Simulation summary

At the r2SCAN+rVV10 level, Ge₄SiSe₆ in Cc, #9 shows a net spin moment of 0.00 Bohr magnetons per atom. At the r²SCAN level, the (111) surface of MgVO3 in Cmcm shows a surface formation energy of 0.83 J m⁻². According to r2SCAN+DMFT at 600 K with a fixed double counting, Fe₆Zn₂C in P4/mmm, #123 has a relative change in resistivity for a tenfold reduction in the assumed scattering rate of 9 %, a thermoelectric power factor S²σ of the paramagnetic phase at 600 K from DMFT of 0.0 μW/(cm K²) and an electronic thermal conductivity κe in the paramagnetic state at 600 K from DMFT of 11.4 W/mK. At the r²SCAN level, CaGaN in P4/nmm, #129 shows a λ⟨ω²⟩ (r2SCAN) of 208 meV² and an α²F-weighted log-average phonon energy from r2SCAN of 16.4 meV. According to r²SCAN, the (103) facet of AgCuCdSnS₄ in I-4, #82 has a surface formation energy of 0.48 J m⁻². According to r2SCAN+U, Ni2Mn3O8 in C2/m has a D_calc of 5.26 g/cc and a decomposition energy (negative if stable) of 29 meV per atom. According to r²SCAN, Th₂Ga₄Al₃ in Cmce, #64 has a formation energy per atom of -0.47 eV/atom. Measurements on CaMgSi2O6 (C2/c) find a thermal conductivity of 4.27 W/(m K) (diopside, polycrystal, 293 K, natural aggregate, density 3.24 g/cm3). According to r²SCAN, clinopyroxene CaMgSi₂O₆ has a BTE-calculated LTC along the a axis at 300 K using r2SCAN of 6.82 W/mK, a κph(300 K) parallel to b from the Peierls–Boltzmann equation at the r²SCAN level of 5.95 W/mK, a lattice thermal conductivity κL in the c direction at 300 K from the phonon BTE with the r2SCAN functional of 10.27 W/mK, a phonon MFP at 50% of cumulative κL at 300 K from the Boltzmann transport equation with r2SCAN of 22.6 nm, a Tr(κL)/3 of the isotopically pure material at 300 K (BTE, r2SCAN functional) of 7.82 W/mK and a four-phonon scattering rate of heat-carrying phonons normalized to their total rate at 300 K (Boltzmann equation, r2SCAN functional) of 8.2 %.